Simulation summary

ScMo<sub>5</sub> (#65) | HSE12s | average DOS within approximately ±0.4 eV of the Fermi level 0.510 states/eV per atom
Ti<sub>4</sub>Co<sub>7</sub>Ge<sub>6</sub> (#229), zirconium substitutional on titanium (ZrTi), on 1 of 8 sublattice sites | r²SCAN | average DOS within approximately ±0.4 eV of the Fermi level 0.708 states/eV per atom
Ti<sub>4</sub>AuSbN<sub>2</sub> (#187), tin substitutional on antimony (SnSb), on 1 of 4 sublattice sites | HSE | average DOS within approximately ±0.4 eV of the Fermi level 0.535 states/eV per atom
FeNiAs (#157), neutral arsenic-site vacancy (VAs) (next to 6 Fe and 3 Ni), simulation box of 27 atoms | HSE (remark: not the ground state) | average DOS within approximately ±0.4 eV of the Fermi level 0.307 states/eV per atom | spin polarization around the Fermi energy -0.22 % | total spin moment per cell 27.63 μ_B | largest local spin magnetic moment μ<sub>spin</sub> 3.323 μ_B
Y<sub>4</sub>Se<sub>3</sub>O<sub>2</sub> (#12), tellurium substitutional on selenium (TeSe) (6-fold site), on 1 of 9 sublattice sites | r²SCAN | average DOS within approximately ±0.4 eV of the Fermi level 0.323 states/eV per atom
LaAgZn<sub>2</sub> (#225), tin substitutional on zinc (SnZn), on 1 of 16 sublattice sites | DFT-LDA | average DOS within approximately ±0.4 eV of the Fermi level 0.420 states/eV per atom
Mg14YSn (Amm2) | GGA-PBEsol | average DOS within approximately ±0.4 eV of the Fermi level 0.452 states/eV per atom
Nb<sub>4</sub>Mo<sub>8</sub>Ir<sub>3</sub>Rh (#8) | HSE | average DOS within approximately ±0.4 eV of the Fermi level 0.784 states/eV per atom
TiRhCu<sub>4</sub> (#216), neutral rhodium-site vacancy (VRh), simulation box of 24 atoms | SG4 | average DOS within approximately ±0.4 eV of the Fermi level 0.616 states/eV per atom
W<sub>2</sub>AlInO<sub>8</sub> (#47) | LAK | average DOS within approximately ±0.4 eV of the Fermi level 0.270 states/eV per atom
MnFe<sub>6</sub>Ga (#187) | HSE | average DOS within approximately ±0.4 eV of the Fermi level 0.363 states/eV per atom | spin polarization around the Fermi energy -35.54 % | largest local spin magnetic moment μ<sub>spin</sub> 3.803 μ_B
V<sub>3</sub>AsN (#63), phosphorus substitutional on nitrogen (P<sub>N</sub>), on 1 of 6 sublattice sites | DFT-LDA | average DOS within approximately ±0.4 eV of the Fermi level 0.927 states/eV per atom